Ru2CsAsP [Cmcm] | LAK | near-Fermi-level density of states (DOS, window half-width ≈ 0.4 eV): 0.468 states/eV per atom
Cu13Ni2 [P-1], neutral carbon at an interstitial site (C_i), 30-atom supercell | r2SCAN | near-Fermi-level density of states (DOS, window half-width ≈ 0.4 eV): 0.392 states/eV per atom
SnGe3Si10 [R3m], indium incorporated on the germanium sublattice (In_Ge) (site 2 of 3), substituted fraction x = 1/9 | r2SCAN | near-Fermi-level density of states (DOS, window half-width ≈ 0.4 eV): 0.079 states/eV per atom
Sc4CNO2 [I4/mmm], neutral scandium vacancy defect (Vac_Sc) (next to 2 C, 2 N and 2 O), 40-atom supercell | r2SCAN+rVV10 | near-Fermi-level density of states (DOS, window half-width ≈ 0.4 eV): 0.149 states/eV per atom
cubic Laves phase Cr2Ta, zirconium incorporated on the chromium sublattice (Zr_Cr), substituted fraction x = 1/16 | LDA | near-Fermi-level density of states (DOS, window half-width ≈ 0.4 eV): 1.001 states/eV per atom
In2AgSr [Cmcm], neutral silver vacancy defect (Vac_Ag), 32-atom supercell | PBEsol | near-Fermi-level density of states (DOS, window half-width ≈ 0.4 eV): 0.420 states/eV per atom
Ag2Ti [P6/mmm], indium incorporated on the silver sublattice (In_Ag), substituted fraction x = 1/18 | AM05 | near-Fermi-level density of states (DOS, window half-width ≈ 0.4 eV): 0.734 states/eV per atom
TaHfSe [P4/nmm], niobium incorporated on the tantalum sublattice (Nb_Ta), substituted fraction x = 1/8 | HSE06+D3(BJ) | near-Fermi-level density of states (DOS, window half-width ≈ 0.4 eV): 0.390 states/eV per atom
Mo7W5 [C2/m], niobium incorporated on the tungsten sublattice (Nb_W) (next to 6 Mo and 2 W), substituted fraction x = 1/15 | HISS (remark: doubtful) | near-Fermi-level density of states (DOS, window half-width ≈ 0.4 eV): 0.347 states/eV per atom
FeV11 [C2/m], neutral vanadium vacancy defect (Va_V) (site 1 of 5), 24-atom supercell | HSE06 | near-Fermi-level density of states (DOS, window half-width ≈ 0.4 eV): 0.952 states/eV per atom
RuNiCu2Al4 [Amm2] | r2SCAN+rVV10 | near-Fermi-level density of states (DOS, window half-width ≈ 0.4 eV): 0.295 states/eV per atom
La8SiGe5 [I-4], neutral nitrogen at an interstitial site (N_i), 28-atom supercell | LDA (remark: doubtful: the average over energy may be far from the value at the Fermi level itself, and can even change the other way) | near-Fermi-level density of states (DOS, window half-width ≈ 0.4 eV): 0.625 states/eV per atom
Al6NiRu3 [Amm2], neutral aluminum vacancy defect (Vac_Al) (site 1 of 6), 30-atom supercell | HISS (remark: doubtful: the average over energy may be far from the value at the Fermi level itself, and can even change the other way) | near-Fermi-level density of states (DOS, window half-width ≈ 0.4 eV): 0.196 states/eV per atom
BaZn2Bi2 [P-3m1] | r2SCAN+SOC | near-Fermi-level density of states (DOS, window half-width ≈ 0.4 eV): 0.107 states/eV per atom
W3NbS6Se2 [P-6m2], neutral antisite selenium on the tungsten sublattice (Se_W) (site 2 of 2), 36-atom supercell | r2SCAN+rVV10 | near-Fermi-level density of states (DOS, window half-width ≈ 0.4 eV): 0.274 states/eV per atom
Y4SiPTe2 [P2/m], tin incorporated on the silicon sublattice (Sn_Si), substituted fraction x = 1/4 | HSE06 | near-Fermi-level density of states (DOS, window half-width ≈ 0.4 eV): 0.244 states/eV per atom